Compound & Space group & System & lab value & Functional & Remark & Electrical resistivity at 300 K [μΩ cm] \\
\hline
ZrNiSi & Imma & - & - & r²SCAN & - & 48.2 \\
V7Ge & Pm-3 & - & - & r²SCAN & - & 88.2 \\
Hf4AgGaN2 & P-6m2 & - & - & GGA-PBEsol & - & 33.2 \\
Pt2CdCu & P4mm & on the lattice of Pt2AuCu & - & r²SCAN & doubtful & 5.4 \\
Sc3CoAl3Sn2 & P-62m & on the lattice of Sc3CoAl3Ge2 & - & GGA-PBEsol & - & 23.2 \\
InGeTe2 & R-3m & ε_biax = -1.5% in the (0001) plane & - & GGA-PBEsol & - & 34.2 \\
TiAu2 & P4/nmm & - & - & r²SCAN & - & 16.9 \\
HfNbGe2 & R-3m & - & - & r²SCAN & - & 52.0 \\
BaCu2Si & Pmmn & - & - & r²SCAN & - & 28.9 \\
Mg4IrCu3 & P4/mmm & - & - & r²SCAN & - & 8.9 \\
BaNiSnGe2 & I4mm & - & - & r²SCAN & - & 18.5 \\
TiCoSi & P-62m & - & - & r²SCAN & doubtful & 95.8 \\
LaAg4In & Cmmm & - & - & r²SCAN & - & 22.4 \\
Heusler LuCu2In & Fm-3m & - & - & r²SCAN & - & 14.2 \\
NiCu2Al3 & P-3m1 & - & - & GGA-PBEsol & - & 7.1 \\
AlB2-type titanium diboride & - & - & resistivity 7 μΩ cm & r²SCAN & - & 6.7 \\
BaZnGa2Ge & I-4m2 & - & - & r²SCAN & - & 45.6 \\
TiMoSi2 & Pmn21 & - & - & GGA-PBEsol & doubtful & 82.4 \\
TiNb & Imma & - & Nb0.5Ti0.5 (alloy, Im-3m): resistivity 70 μΩ cm (300 K, arc-melted, cold rolled, annealed 70 h at 1000 C, water quenched) & r²SCAN & doubtful & 68.7 \\
ScZrN & P-6m2 & - & - & GGA-PBEsol & - & 39.1 \\
ScHfRuCo & F-43m & - & - & r²SCAN & - & 6.4 \\
HfZrMo2Si2 & Cm & - & - & GGA-PBEsol & - & 49.9 \\
MgLuScIn & F-43m & keeping the MgLaScIn lattice & - & r²SCAN & - & 27.1 \\
ScRuRh2B & P4/mmm & - & - & GGA-PBEsol & - & 16.6 \\
ScPt2Ag & I4/mmm & - & - & r²SCAN & - & 8.1 \\
NiCuAl & Imm2 & keeping the PtCuAl lattice & - & GGA-PBEsol & - & 10.6 \\
NiAg7 & Fm-3m & - & - & GGA-PBEsol & - & 2.9 \\
MgScIrNi & F-43m & - & - & GGA-PBEsol & - & 8.4 \\
TaNb2C2 & Immm & - & - & r²SCAN & - & 17.3 \\
ScZrP & P4/nmm & - & - & GGA-PBEsol & - & 46.2 \\
CaScTaAu2 & I-4m2 & - & - & r²SCAN & doubtful & 130.6 \\
Ta3NbHf2C6 & P3m1 & keeping the Ta3NbTi2C6 lattice & - & GGA-PBEsol & - & 16.0 \\